DFT results

1. magnesium ruthenium oxide (Mg4Ru2O9) (P-3c1): HSE06 computed bandgap 2.8 eV
2. Ta2OsP (P42/n): a learned potential, on a structure that the potential relaxed and DFT didn't volume after relaxation with a machine-learning interatomic potential instead of DFT 15.15 Å³/atom, ΔEf with both energy and relaxation from an ML potential instead of DFT -0.560 eV per atom, MLP-predicted formation energy with respect to competing phases for a structure relaxed by the MLP only, without DFT 132 meV/atom